Calculated properties

1. amorphous Al2O3 surface with an OH density of 7.2 nm⁻², reaction [C4H10N]* + MoO2Cl2 → Cl* + [C4H10N]MoO2Cl at a full inhibitor layer of butylamine (bound by BuNH2 + OH* → C4H10N* + H2O; 3.6 per nm²), 1.11 nm² supercell: r2SCAN+rVV10 (remark: not checked against measurements; from a constrained structure, not a true saddle; one patch of a glass that a learned potential made; the slab has a lower form) ETS relative to the separated reactants 0.52 eV, activation barrier relative to the adsorbed state 1.49 eV
2. amorphous HfO2 surface with an OH density of 6.7 nm⁻², reaction Zr(NMe2)4 → ZrC8H24N4(H)* (in which the surface's O-H bond parts, with what it took from the surface in brackets; Zr(NMe2)4 = tetrakis(dimethylamido)zirconium), 1.19 nm² supercell: r2SCAN+rVV10 (remark: this method missed its lab check on barriers; from a constrained structure, not a true saddle; one patch of a glass that a learned potential made) ETS relative to the separated reactants -2.43 eV
3. amorphous Si52N56H16 (a model of Si-rich SiN:H at 13 at.% H concentration), reaction Si-H + H2O → Si-OH + H2 of one molecule with one Si-H bond, at one 1.48 Å bond picked as typical, with the attacked Si bonded to 1 H, 2 N and 1 Si, and the leaving H to 1 Si: r2SCAN on r2SCAN+rVV10 geometries (remark: barely checked against measurements; the glass is a bond-switching model; probably about 0.2 eV too low, to judge by coupled cluster on molecules) TS energy (relative to the isolated molecule and bare glass) 1.55 eV, ΔE‡ relative to the molecule's lowest minimum beside the bond 1.46 eV
4. pristine Cu(111), reaction RuO4 → RuO3* + O* at a full inhibitor layer of 3-hexyne (bound by hexyne → C6H9* + ½ H2; 2.7 per nm²), less one molecule per cell,, 1.48 nm² supercell: optB88-vdW//r2SCAN+rVV10 (remark: not checked against measurements) ETS relative to the separated reactants -2.54 eV, activation barrier relative to the adsorbed state 0.10 eV, shift of the transition-state energy by the inhibitor, inhibited less uninhibited surface, each at its best site -0.64 eV, energy of the adsorbed products relative to the separated reactants -2.69 eV
5. amorphous TiO2, reaction Ti-O + NH3 → Ti-NH2 + H-O of one molecule with one Ti-O bond, at one 1.92 Å bond picked for a low transition state, with the attacked Ti bonded to 5 O, and the leaving O to 3 Ti at angles of 105° and 114° to the bond: PBE0-D3(BJ) on r2SCAN+rVV10 geometries (remark: barely checked against measurements; a learned potential made the glass; other bonds change too; probably about 0.2 eV too low, to judge by coupled cluster on molecules; the search is unsure in glasses with a metal; the attacked bond doesn't fully break) TS energy (relative to the isolated molecule and bare glass) 0.54 eV
6. methylated amorphous SiO2 (a model of SiOCH), with 2.8 Si-CH3 and 1.4 OH per nm², reaction C-H* + RuO4 → C-(RuO4·H)* at a full inhibitor layer of HCOOH (bound by HCOOH + OH* → CHO2* + H2O; 1.4 per nm²), less one molecule per cell,, 1.45 nm² cell: ωB97M-V//r2SCAN+rVV10 (remark: not checked against measurements; its electronic state is in doubt; one patch of a glass that a learned potential made; the slab may have a lower form) ETS relative to the separated reactants 0.79 eV, activation barrier relative to the adsorbed state 1.35 eV, shift of the transition-state energy by the inhibitor, inhibited less uninhibited surface, each at its best site 0.00 eV
7. pristine W(110), reaction HfCp2Me2 → C12H15Hf* + H* (by C-H scission; HfCp2Me2 = bis(cyclopentadienyl)dimethylhafnium), 1.13 nm² supercell: RPBE//r2SCAN+rVV10 (remark: r2SCAN+rVV10 missed its lab check on barriers; a higher saddle may lie on the way; a lower path may exist) ETS relative to the separated reactants 0.55 eV
8. a-Si3N4 with 4.3 NH2/nm² and 4.3 NH/nm², reaction N-H* + RuCpEt(CO)2 → N-RuEt(CO)2* + CpH (RuCpEt(CO)2 = dicarbonyl(cyclopentadienyl)(ethyl)ruthenium) at a full inhibitor layer of acetylacetone (enol) (bound by Hacac + NH2* → C5H7O2* + NH3; 3.4 per nm²), less one molecule per cell,, 1.16 nm² supercell: r2SCAN+rVV10 (remark: not checked against measurements; an unconfirmed saddle; its edge-sharing tetrahedra may be unusually reactive; one patch of a glass that a learned potential made; the slab has a lower form) ETS relative to the separated reactants 1.68 eV, activation barrier relative to the adsorbed state 2.54 eV, shift of the transition-state energy by the inhibitor, inhibited less uninhibited surface, each at its best site 0.82 eV
9. phosphosilicate glass with one P to eight Si (modelled as Si32P4O74), reaction P=O + HF → P(F)-OH of one molecule with one P=O bond, at one 1.46 Å bond picked for a low transition state, with the attacked P bonded to 4 O, and the double bond's O to 1 P: PBE0-D3(BJ) on r2SCAN+rVV10 geometries (remark: barely checked against measurements; the glass is a bond-switching model; other bonds change too; probably about 0.2 eV too low, to judge by coupled cluster on molecules; the highest of 2 saddles) TS energy (relative to the isolated molecule and bare glass) 0.18 eV, ΔE‡ relative to the molecule's lowest minimum beside the bond 0.66 eV
10. bare Ru(0001), reaction [C5H7O2]* + Ru(dmbd)(CO)3 → [C5H7O2]Ru(dmbd)(CO)2* + CO (Ru(dmbd)(CO)3 = tricarbonyl(2,3-dimethylbutadiene)ruthenium) at a full inhibitor layer of acetylacetone (enol) (bound by Hacac → C5H7O2* + ½ H2; 2.5 per nm²), less one molecule per cell,, 1.57 nm² cell: r2SCAN+rVV10 (remark: not checked against measurements; from a constrained structure, not a true saddle; the products lie above the transition state; the top may be a constrained point on the way into the layer) ETS relative to the separated reactants -0.46 eV
11. hydroxylated monoclinic ZrO2(-111), with 4.5 bridging OH per nm², reaction O-H* + HfCl4 → O-HfCl3* + HCl at a full inhibitor layer of acetylacetone (enol) (bound by Hacac + OH* → C5H7O2* + H2O; 3.0 per nm²), less one molecule per cell,, 1.33 nm² cell: ωB97M-V//r2SCAN+rVV10 (remark: not checked against measurements; a lower path may exist; the reference layer relaxed to a lower form; the top may be a constrained point on the way into the layer) ETS relative to the separated reactants -1.30 eV, shift of the transition-state energy by the inhibitor, inhibited less uninhibited surface, each at its best site 1.11 eV
12. OH-terminated a-WO3 (4.1 OH/nm²) as a model for tungsten native oxide, reaction Hf(NMe2)4 → HfC8H24N4(H2)* (in which the surface's O-H bond parts, with what it took from the surface in brackets; Hf(NMe2)4 = tetrakis(dimethylamido)hafnium) at a full inhibitor layer of acetic acid (bound by AcOH + OH* → C2H3O2* + H2O; 3.4 per nm²), less one molecule per cell,, 1.46 nm² supercell: HSE06-D3(BJ)//r2SCAN+rVV10 (remark: not checked against measurements; one patch of a glass that a learned potential made) ETS relative to the separated reactants -0.63 eV, activation barrier relative to the adsorbed state 0.82 eV, energy of the adsorbed products relative to the separated reactants -3.15 eV